Computed values

Ti(CH3)Cl2* dissociation to Ti(CH3)Cl* and Cl* on C54-phase TiSi2(131) with mixed Si/Ti termination (indexed with a < b < c) by rev-vdW-DF2 → TS Ti···Cl distance (bond cleavage) 3.36 Å, magnitude of the TS imaginary frequency with the slab atoms held fixed 71 cm-1, transition-state net Bader charge of the adsorbate -0.50 e, ZPVE correction to the forward barrier height -0.01 eV